LC-ωPBE-D3(BJ)/SMD//B3LYP-D4 run on breaking of the Ge–O bond of cluster Ge(GeH3)(OH)2–OGeH3 (model of the native oxide on germanium) by H3PO4 in water, 3 extra explicit H2O, [etchant] = 1 M, associative pathway (remark: this method missed its lab check) finished: free energy of the pre-reaction complex with respect to the isolated reactants at 25 °C = 4.5 kJ mol⁻¹, ΔG at 25 °C from the separated reactants to the first transition state (Ge–O bond formation with hydrogen transfer) = 46.7 kJ mol⁻¹, free energy of the adduct intermediate relative to the isolated reactants at 25 °C = 30.2 kJ mol⁻¹, Gibbs energy ΔG of the post-reactive complex relative to the reactants at infinite separation (25 °C) = 15.0 kJ mol⁻¹
HSE06 + transition-state theory with r2SCAN prefactors run on interstitial H in amorphous InGaZnO4 of low density (5.53 g/cm³), 168-atom sample no. 4 (remark: a learned potential made the glass; the activation energy is too high, to judge by measurements; corrected for the glass's own relaxation) finished: log₁₀(D / cm² s⁻¹) in charge state +1 at 100 °C = -19.3
transition-state theory on HSE06-D3(BJ)//r2SCAN+rVV10 run on amorphous SiO2 with 4.1 × 10¹⁴ OH groups/cm², reaction (O)2GaMe* + H2O → (O)2Ga(OH)* + CH4 (co-reactant's ligand exchange; following O-H* + GaMe3 → O-GaMe2* + CH4 and then O-H* + O-GaMe2* → (O)2GaMe* + CH4; the grafted Ga is bonded to two O of the surface), 1.45 nm² surface cell (remark: r2SCAN+rVV10 missed its lab check on barriers; one patch of a glass that a learned potential made) finished: lg(k/s⁻¹) for passage over the barrier from the adsorbed state at 400 °C = 0.8
r2SCAN+rVV10 run on (110) surface of germanium with every outermost atom terminated by a single hydrogen atom, etch step F2(g) → 2 F (together on the site's own Ge), with the surface's Ge-Ge and Ge-Ge parted, and Ge-Ge formed (the first reaction of F2 near the Ge-H end group's bond of (*Ge)(*GeH)2GeH), 1.36 nm² supercell (remark: this method missed its lab check on barriers; another bond may react more easily; no saddle was found) finished: barrier height above the first point on the reaction path = 0.00 eV